Simulation summary

At the G0W0@ωB97X-D3(BJ)//ωB97X-D3(BJ) level, gaseous WCl3(NH2) (name: amidotrichlorotungsten) (remark: not checked against measurements) shows a binding energy of occupied level 13, counted from the highest, with levels of like energy grouped of 13.8 eV, a binding energy of occupied level 14, counted from the highest, with levels of like energy grouped of 14.0 eV, a binding energy of occupied level 15, counted from the highest, with levels of like energy grouped of 15.2 eV, a binding energy of occupied level 16, counted from the highest, with levels of like energy grouped of 17.7 eV, a binding energy of occupied level 17, counted from the highest, with levels of like energy grouped of 24.6 eV and a binding energy of occupied level 18, counted from the highest, with levels of like energy grouped of 24.9 eV.

At the G0W0@ωB97X-D3(BJ)//ωB97X-D3(BJ) level, gaseous Ru(CO)3(py) (name: tricarbonyl(pyridine)ruthenium) (remark: not checked against measurements) shows a binding energy of occupied level 13, counted from the highest, with levels of like energy grouped of 15.1 eV, a binding energy of occupied level 14, counted from the highest, with levels of like energy grouped of 15.5 eV, a binding energy of occupied level 15, counted from the highest, with levels of like energy grouped of 15.8 eV, a binding energy of occupied level 16, counted from the highest, with levels of like energy grouped of 17.1 eV, a binding energy of occupied level 17, counted from the highest, with levels of like energy grouped of 17.2 eV and a binding energy of occupied level 18, counted from the highest, with levels of like energy grouped of 17.9 eV.

At the G0W0@ωB97X-D3(BJ)//ωB97X-D3(BJ) level, gaseous SiMe3(CH2Ph) (name: (benzyl)trimethylsilane) shows a binding energy of occupied level 13, counted from the highest, with levels of like energy grouped of 16.9 eV, a binding energy of occupied level 14, counted from the highest, with levels of like energy grouped of 18.9 eV and a binding energy of occupied level 15, counted from the highest, with levels of like energy grouped of 19.5 eV.

At the G0W0@ωB97X-D3(BJ)//ωB97X-D3(BJ) level, gaseous W(iPr)Cl5 (name: pentachloro(isopropyl)tungsten) (remark: not checked against measurements) shows a binding energy of occupied level 13, counted from the highest, with levels of like energy grouped of 15.9 eV, a binding energy of occupied level 14, counted from the highest, with levels of like energy grouped of 16.4 eV, a binding energy of occupied level 15, counted from the highest, with levels of like energy grouped of 19.7 eV, a binding energy of occupied level 16, counted from the highest, with levels of like energy grouped of 22.9 eV, a binding energy of occupied level 17, counted from the highest, with levels of like energy grouped of 24.3 eV and a binding energy of occupied level 18, counted from the highest, with levels of like energy grouped of 24.9 eV.

At the G0W0@ωB97X-D3(BJ)//ωB97X-D3(BJ) level, gaseous SnF2Cl (name: chlorodifluorotin) (remark: not checked against measurements) shows a binding energy of occupied level 13, counted from the highest, with levels of like energy grouped of 25.6 eV and a binding energy of occupied level 14, counted from the highest, with levels of like energy grouped of 35.8 eV.